Computed values

With DFT-r2SCAN, we obtain for an O atom (bonded to 1 In, 2 Ga and 1 Zn; to 1 In and 2 Ga without the defect; 3.50 Å from the defect) at interstitial H (charge +1; as a hydroxyl; nearest metals Zn at 2.5 Å, Zn at 2.5 Å, In at 2.5 Å, Ga at 2.8 Å and Ga at 2.8 Å) in amorphous In-Ga-Zn oxide (In:Ga:Zn = 4:2:3) (remark: not checked against measurements; a learned potential made the glass; without the cell's charged background, about 0.2 eV higher per unit of positive charge; with the core hole its sign may differ) an initial-state ΔBE(O 1s) vs. the O mean in the defect-free film of 0.17 eV and an O 1s binding energy shift in the initial-state approximation, relative to the same atom without the defect of 0.62 eV. With DFT-r2SCAN, we obtain for an O atom (bonded to 1 Ga and 3 Zn; 3.12 Å from the defect) at an O vacancy (charge +2; the missing O was bonded to 2 Ga and 2 Zn; nearest metals Zn at 1.6 Å, Zn at 2.1 Å, Ga at 2.4 Å, Ga at 2.9 Å and Zn at 3.1 Å) in a-Ga-Zn-O (cation ratio Ga:Zn = 1:2) (remark: not checked against measurements; a learned potential made the glass; includes a lasting rearrangement of the glass; without the cell's charged background, about 0.2 eV higher per unit of positive charge; with the core hole its sign may differ) an initial-state ΔBE(O 1s) vs. the O mean in the defect-free film of 0.40 eV and an O 1s binding energy shift in the initial-state approximation, relative to the same atom without the defect of -0.08 eV. With B3LYP-D4/C-PCM with no outer waters, we obtain for [Cd(NH$_2$OH)(OH)(H$_2$O)$_4$]⁺ in aqueous solution (octahedral, singlet, ligand bound by 1 amine N, protonated at O on N; ligand, in any protonation state: hydroxylamine) a max. harmonic vib. freq. of 3833 cm⁻¹. Calculations on the reaction O-H* + Ru(PhEt)(Et-chd) → O-Ru(PhEt)(Et-chd·H)* (Ru(PhEt)(Et-chd) = (1-ethyl-1,4-cyclohexadiene)(ethylbenzene)ruthenium) on hydroxylated m-ZrO$_2$($\bar{1}$11) with 4.5 × 10¹⁴ bridging OH/cm² (supercell area 1.33 nm², p$_{gas}$ = 10 Pa) with transition-state theory on HSE06-D3(BJ)//r2SCAN+rVV10 (remark: r2SCAN+rVV10 missed its lab check on sticking probabilities; a lower path may exist; the product can fall back, so it assumes a further step that takes 1 s; with estimated vibrations) yield a common logarithm of the net per-site reaction rate in s⁻¹ at 150 °C, competition from other reactions ignored of -13.0, a common logarithm of the net per-site reaction rate in s⁻¹ at 250 °C, competition from other reactions ignored of -12.8, a common logarithm of the net per-site reaction rate in s⁻¹ at 350 °C, competition from other reactions ignored of -13.2 and a common logarithm of the net per-site reaction rate in s⁻¹ at 450 °C, competition from other reactions ignored of -13.5. With ωB97M-V/SMD//B3LYP-D4 with no outer waters and a literature proton hydration energy, we obtain for the aqueous equilibrium [Mg(OH)(H2O)5]⁺ ⇌ [Mg(OH)2(H2O)4] + H⁺ (remark: this method missed its lab check; the method's mean absolute error on like measurements is 4.1 log units) a pK_a at 25 °C of 15.7 and a standard reaction Gibbs energy at 25 °C of 89.5 kJ/mol. Calculations on ZrGa (space group #141) with r2SCAN + Boltzmann transport with electron-phonon scattering (remark: this method missed its lab check on Hall coefficients for a constant mean free path; so anisotropic that a polycrystal's value can lie far from the mean) yield an ordinary low-field Hall coefficient R$_H$ for B ∥ a at 295 K (negative for electrons) of 0.666 ×10⁻¹⁰ m³/C, an ordinary weak-field Hall coefficient at 295 K with the field along the c axis (negative for electron-like carriers) of 1.76 ×10⁻¹⁰ m³/C, a low-field ordinary Hall constant at 295 K, averaged over field directions (positive if hole-like) of 1.03 ×10⁻¹⁰ m³/C and a Hall mobility μ$_H$ limited by electron-phonon scattering (T = 295 K, from orientationally averaged quantities) of 3.2 cm²/(V s). With rev-vdW-DF2, we obtain for a single P-for-Sc substitution 4.9 Å under the mixed Al–Sc termination of Al$_3$Sc(111) (P shifts off the site during geometry optimization) a height of P relative to the top atomic plane of the clean surface of -4.24 Å, a P displacement from the ideal lattice site of 1.03 Å, a shortest P–Al distance of 2.40 Å, a Bader effective charge of P of -2.19 e and a maximum atomic displacement d$_{max}$ in the host of 0.20 Å. With DFT-r2SCAN, we obtain for a C dopant on an O site in monoclinic hafnium dioxide (space group #14) (minimum-energy configuration at every charge state) (remark: not checked against measurements) a V$_{rel}$ (q = -2, E$_F$ = VBM) of 9.7 Å^3, a V$_{rel}$ (q = -2, E$_F$ = CBM) of 8.0 Å^3, a linear strain dependence of the formation energy under in-plane biaxial tension on (001), defect charge -2, Fermi level pinned at the valence band edge of -146 meV/% and a strain derivative of the defect formation energy under uniaxial tension along [100], charge state -2, Fermi level at the VBM of -139 meV/%. With RPBE, we obtain for Cu diffusion along the (21-31) twin boundary in hcp Ru (remark: the same calculation in r2SCAN missed its lab check) a ΔE$_{sub}$ of Cu relative to the most stable Cu state there of 0.00 eV, a relative stability of the Cu_Ru–V_Ru pair (energy above the most stable Cu state there) of 1.21 eV and an E(Cu interstitial or interstitialcy) − E(most stable Cu state there) of 1.15 eV. Calculations on the reaction 3 IrF6(g) + 11/2 SiH2Cl2(g) → Ir3Si(s) + 9/2 SiF4(g) + 11 HCl(g) with CCSD(T) with measured sublimation enthalpies and rev-vdW-DF2's formation energy of the solid yield a reaction enthalpy ΔH at T = 298 K of -41.46 eV. Calculations on the reaction Si-N + CH3OH → Si-OCH3 + H-N of one molecule with one Si-N bond in amorphous Si$_{36}$N$_{22}$C$_{28}$H$_{54}$ (SiCN:H, [H] = 39 at.%) (at one 1.77 Å bond picked as typical, with the attacked Si bonded to 1 N and 3 C, and the leaving N to 3 Si at angles of 113° and 119° to the bond, at the transition state) with r2SCAN+rVV10 (remark: the glass is a bond-switching model) yield an imag. freq. (rest of host fixed) of 555 cm⁻¹, a Si(attacked)–N(leaving) distance of 2.14 Å, a distance of the molecule's oxygen atom from the attacked silicon atom of 2.02 Å, an internuclear distance r from the transferred H to the O of the attacking molecule of 1.19 Å and a d(N_leaving–H_transferred) of 1.25 Å. With r2SCAN+rVV10 with spin–orbit coupling, we obtain for Cr on Zr's site in free-standing monolayer 1T-ZrS2 (remark: such values missed their lab check) a double donor level (+2/+1) above E$_v$ of -0.37 eV, a double donor level (+2/+1) below E$_c$ of 1.86 eV, a position of the +2/+1 defect transition level relative to E$_{vac}$ of -7.13 eV, a transition level (+1/−1) above E$_v$ of 0.05 eV, a transition level (+1/−1) below E$_c$ of 1.45 eV and a position of the +1/-1 defect transition level relative to E$_{vac}$ of -6.71 eV. Calculations on La$_2$NiGa$_{10}$ (space group #139) (r2SCAN-relaxed structure) with r2SCAN + Boltzmann transport with a constant relaxation time (remark: this method missed its lab check on Hall coefficients for a constant mean free path; a component's sign depends on the scattering that is assumed; so anisotropic that a polycrystal's value can lie far from the mean) yield an ordinary low-field Hall coefficient R$_H$ for B ∥ a at 295 K (negative for electrons) of 14.0 ×10⁻¹⁰ m³/C, an ordinary weak-field Hall coefficient at 295 K with the field along the c axis (negative for electron-like carriers) of 5.36 ×10⁻¹⁰ m³/C and a low-field ordinary Hall constant at 295 K, averaged over field directions (positive if hole-like) of 11.1 ×10⁻¹⁰ m³/C. Calculations on an O atom (bonded to 2 In and 2 Zn; 3.54 Å from the defect) at interstitial H (charge -1; as H on metal; nearest metals Zn at 1.7 Å, Zn at 1.7 Å, Zn at 2.7 Å, In at 2.9 Å and Zn at 3.0 Å) in amorphous multicomponent oxide with In, Ga and Zn cations in a mole ratio of 1:1:2 with DFT-r2SCAN (remark: not checked against measurements; a learned potential made the glass; usually not the lowest form at this charge; without the cell's charged background, about 0.2 eV higher per unit of positive charge; with the core hole its sign may differ) yield an initial-state ΔBE(O 1s) vs. the O mean in the defect-free film of -0.31 eV and an O 1s binding energy shift in the initial-state approximation, relative to the same atom without the defect of 0.22 eV. With scalar-relativistic MP2, we obtain for the isolated neutral O–Mn diatomic system (lowest-energy spin-unrestricted solution found) (remark: unlike r2SCAN's) a 2M_S at R = 1.2 Å of 1. Calculations on CCN(ads) on NiSi(111) with Ni/Si termination with r2SCAN+rVV10//rev-vdW-DF2 (remark: the same calculation in rev-vdW-DF2 missed its lab check) yield a ΔE$_f$ (vs. CH$_4$(g), NH$_3$(g), H$_2$(g)) of 3.62 eV. With PBE0-D3(BJ)//ωB97X-D3(BJ), we obtain for the gas-phase dissociative ionization e⁻ + GeF4(thf) → GeF3(thf) + F⁺ + 2 e⁻ (thf: tetrahydrofuran) (remark: not checked against measurements) a thermochemical threshold E$_{th}$(0 K) of 22.51 eV. Calculations on the gas-phase reaction CH2Br2 → CHBr2 + H with a collision-limit estimate on ωB97M-V//PBE0-D3(BJ) (remark: not checked against measurements) yield a log10(k∞,max/s⁻¹) at 200 °C of -27.7, a log10(k∞,max/s⁻¹) at 300 °C of -19.8 and a log10(k∞,max/s⁻¹) at 400 °C of -14.3. With r2SCAN+rVV10, we obtain for Ni2 supported on H-capped Si(111), with a single H atom per top-layer Si atom (lowest-energy configuration found, surface reaction allowed) (remark: this method missed its lab check; it reacts with the surface, and a lower structure may well be missing) an E$_{form}$ per atom (vs. bulk metal) of 1.09 eV and a binding energy per atom relative to free atoms (positive = bound) of 3.76 eV. Calculations on the gas-phase dissociation BCpCl2⁺ → BCl2 + Cp⁺ with ωB97M-V//ωB97X-D3(BJ) (remark: not checked against measurements) yield a dissociation energy at 0 K of 3.66 eV. With DD-r2SCAN, we obtain for a Si dopant on a Ga site complexed with an In monovacancy in IGZO (InGaZnO$_4$) (space group #10) (ordered cation distribution, stable (not metastable) configuration for each charge state) (remark: the supercell may bias an open shell's anisotropy; not checked against measurements) a P$_{min}$ (q = -1, E$_F$ at VBM), lowest principal value of the elastic dipole tensor P$_{ij}$ (P > 0 for expansion) of -6.7 eV, a middle eigenvalue of the elastic dipole tensor, charge state -1, E$_F$ at the valence band maximum (positive for lattice expansion) of -6.3 eV and a highest principal component of the elastic dipole tensor, P$_{max}$ (charge state -1, Fermi level at the valence band maximum, positive for expansion of the host) of 2.6 eV. Calculations on B on O's site in cubic Sc2O3 (space group Ia-3) with G₀W₀@r2SCAN + r2SCAN relaxation energies (remark: the host's gap may be too narrow; the carriers probably lie mostly on the host's atoms; not converged with the cell's size; not checked against measurements) yield a triple donor level (+3/+2) above E$_v$ of 4.18 eV. With binary-encounter-Bethe (BEB) theory on Hartree-Fock orbitals with an ωB97M-V threshold, we obtain for gaseous RhHCl (name: chlorohydridorhodium) (remark: not checked against measurements; Hartree-Fock's electronic state may differ from DFT's) a total ionisation cross section σ$_{ion}$ for 10 eV electrons of 0.0756 Å², a total ionisation cross section σ$_{ion}$ for 12 eV electrons of 0.565 Å², a total ionisation cross section σ$_{ion}$ for 15 eV electrons of 1.80 Å², a total ionisation cross section σ$_{ion}$ for 20 eV electrons of 4.03 Å², a total ionisation cross section σ$_{ion}$ for 30 eV electrons of 6.77 Å² and a total ionisation cross section σ$_{ion}$ for 50 eV electrons of 8.88 Å². Calculations on the gas-phase dissociation Cu(acac)(CO) → Cu(CO) + acac (acac: acetylacetonato) with PBE0-D3(BJ)//ωB97X-D3(BJ) (remark: not checked against measurements) yield a bond dissociation energy at 0 K of 4.33 eV. Calculations on an intermediate of the gas-phase ligand exchange Ru(dmpd)2 + AlH3 → RuH(dmpd) + AlH2(dmpd) (singlet, with both the old and the new bonds; dmpd: 2,4-dimethylpentadienyl) with ωB97M-V//ωB97X-D3(BJ) (remark: not checked against measurements) yield a 298 K enthalpy referenced to the isolated reactants of -94.2 kJ/mol. Calculations on SiGe (F-43m) with Sn on 3.12% of the Si sites (7.3×10²⁰ cm⁻³) (ordered alloy, periodic array of neutral dopants, at the undoped r2SCAN lattice, site symmetry -43m) with DFT-r2SCAN (remark: not checked against measurements) yield an average bond length around Sn of 2.568 Å, a displacement of the Sn atom from its ideal lattice site of 0.00 Å and an average nearest-neighbor distance of the replaced atom in the undoped crystal of 2.402 Å. With B3LYP-D4/C-PCM, we obtain for the aqueous cleavage of the Si-H bond of Si(OH)F2-H by F⁻ (3 further explicit waters, etchant at 1 mol/L, associative path) (remark: this method missed its lab check) a rise in G at 25 °C evaluated between the same two points as the ωB97M-V barrier of 101.7 kJ/mol. With DFT-PBEsol, we obtain for Zn on B's site in BN (space group F-43m) (charge +1, 2 unpaired electrons) (remark: rough, as its spin state depends on the k-points) an on-site force constant of Zn along the softest direction of 23.9 eV/Å², a middle eigenvalue of the on-site force-constant matrix of Zn of 23.9 eV/Å² and a largest eigenvalue of the on-site force-constant matrix of Zn of 31.2 eV/Å². With LAK on r2SCAN geometries, we obtain for an In atom (bonded to 6 O at 2.05 to 2.31 Å) in amorphous multicomponent oxide with In, Ga and Zn cations in a mole ratio of 2:1:2 (defect-free, melt-quenched sample 1) (remark: such values missed their lab check, which had only other elements; a learned potential made the glass) a C_Q (e²qQ/h) of ¹¹⁵In of 175 MHz. With PBE0-D3(BJ)//ωB97X-D3(BJ), we obtain for the process CFBr$_2$I(g) + e⁻ → CBr$_2$I(g) + F⁺(g) + 2e⁻ a thermochemical threshold E$_{th}$(0 K) of 21.64 eV. Calculations on a parallel-plate capacitor of wurtzite-type Al$_{0.75}$Y$_{0.25}$N(0001) with both Cu(111) plates grounded (sharp-interface monodomain model, 8 cation planes, ordered supercell with zigzag minority-cation chains, Cu (fcc, Fm-3m) strained to the film's in-plane cell) with RPBE on r2SCAN+rVV10 geometries (remark: the same calculation in HSE06 missed its lab check) yield an electron Schottky barrier height with polarization pointing away from the interface of 1.25 eV, an electron barrier height for polarization directed toward the interface of 1.36 eV, a p-type Schottky barrier with polarisation pointing away from the interface of 1.60 eV and a hole Schottky barrier height with polarization pointing toward the interface of 1.50 eV. Calculations on an In atom (bonded to 5 O; 3.69 Å from the defect) at an O vacancy (charge +2; the missing O was bonded to 3 In; nearest metals In at 1.9 Å, In at 2.2 Å, In at 2.6 Å, In at 3.5 Å and In at 3.7 Å) in amorphous In-Ga-Zn oxide (In:Ga:Zn = 10:1:1) with LAK on r2SCAN geometries (remark: such values missed their lab check, which had only other elements; a learned potential made the glass; the structure isn't a minimum in HSE06; includes a lasting rearrangement of the glass) yield a C_Q (e²qQ/h) of ¹¹⁵In of -216 MHz.